## PdCuTe4 [#10], P_Te center (next to 1 Cu and 2 Pd), 1 in 32
r2SCAN results
D(E) averaged from about 0.4 eV below to about 0.4 eV above EF: 0.486 states/eV per atom

## ScV2Ga4 [#139], (101) surface, 12.0 Å film
LDA results
work function: 4.89 eV

## Pb8SSe3Te4 [R-3m], neutral H interstitial, 32-atom cell, from the pure elements
r2SCAN+rVV10+SOC results
remark: doubtful: it includes the strain energy of another functional's geometry
defect formation energy: 0.68 eV

## NaLiO2 [#194], (11-20) surface, 4.9 Å film
HSE06 results
mean NN distance: 1.775 angstrom
slab thickness between the outermost nuclei: 3.360 angstrom
shortest nearest-neighbor distance: 1.486 angstrom

## Rb2AgRhCl6 [#164], (10-10) surface, 12.0 Å film
r2SCAN+D3(BJ)-ATM results
calculated lowest direct band-gap energy E_dir: 1.704 eV

## Mg3In2Ga3 [#12]
vdW-DF2 results
D(E) averaged from about 0.4 eV below to about 0.4 eV above EF: 0.397 states/eV per atom

## Cd3Zn3Te4Se2 [#8]
PBEsol results
B0: 48 GPa

## BeZnS2 [I-42d], B substituting for Zn, 1 in 8
r2SCAN results
energy of substitution: 4.05 eV

## Zr4AgAu3Zn8 [#44]
r2SCAN results
mean atomic volume: 16.9 Å^3/atom

## Al4Si2SeS [I-4]
LDA results
mean atomic volume: 22.0 Å^3/atom

## V2Pd5Au [#139]
PBEsol results
remark: not the ground state
mean atomic volume: 14.5 Å^3/atom

## Fe5CoPd4 [#47]
PET-OMat-S (machine-learned potential) results
Hill shear modulus: 46.75 GPa
Young's modulus (Voigt–Reuss–Hill average): 120.8 GPa
highest zone-center phonon frequency of the computed cell: 237.2 1/cm
Poisson's ratio (Hill): 0.292
speed of sound (longitudinal, polycrystalline): 4.087 km s⁻¹
polycrystalline shear wave velocity: 2.216 km s⁻¹

## MgSnN2 [#33], (100) surface, 8.9 Å film
HSE06 results
ionization energy: 5.33 eV

## V4CoRh5Pt2 [#12]
PBEsol results
remark: doubtful: it relaxed to a cell whose proportions differ from the given one's by over 8%
enthalpy of formation: -0.39 eV/atom

## Zr2Ni4ZnAl [#164], (10-10) surface, 10.5 Å film
HSE06 results
D(E) averaged from about 0.2 eV below to about 0.2 eV above EF: 0.436 states/eV per atom

## Nb5Cu4Si4 [#87], Ge_Si center, 1 in 12
HSE06 results
energy of substitution: 0.48 eV

## Co3CuAl4 [#123], neutral Va_Co center (site 2 of 2), 32-atom cell
HSE06 results
D(E) averaged from about 0.4 eV below to about 0.4 eV above EF: 0.230 states/eV per atom

## BaSr [#164], (10-10) surface, 11.0 Å film
r2SCAN+SOC results
work function: 2.38 eV

## PtNi2Cu3 [#156], (11-20) surface, 6.5 Å film
HISS results
remark: doubtful: it includes the strain energy of another functional's geometry
surface energy: 1.39 J/m²

## In3GaTeSe3 [Pmn21], neutral Se-on-Ga antisite, 32-atom cell, from the pure elements
r2SCAN+D3(BJ)-ATM results
remark: doubtful: it includes the strain energy of another functional's geometry
defect formation energy: 2.00 eV

## Sr4SbTe2Cl [#139], (100) surface, 16.3 Å film
mBEEF results
calculated bandgap energy: 1.64 eV

## Sr5N2SeS [#8]
SG4 results
direction-averaged hole mass mh (harmonic mean): 1.784 m_0
energy relative to the composition-weighted average of Sr5N2S2 and Sr5N2Se2 in their C2/m forms: 2.092 meV/atom

## Mg2ZrRh4Ge [#123], Nb_Zr center, 1 in 4
PBEsol results
D(E) averaged from about 0.4 eV below to about 0.4 eV above EF: 0.341 states/eV per atom

## In2BiSe2S2 [#74]
SevenNet-0 (machine-learned potential) results
Hill shear modulus: 8.88 GPa
Young's modulus (Voigt–Reuss–Hill average): 25.08 GPa
highest zone-center phonon frequency of the computed cell: 209.3 1/cm
Poisson's ratio (Hill): 0.412
speed of sound (longitudinal, polycrystalline): 3.284 km s⁻¹
polycrystalline shear wave velocity: 1.268 km s⁻¹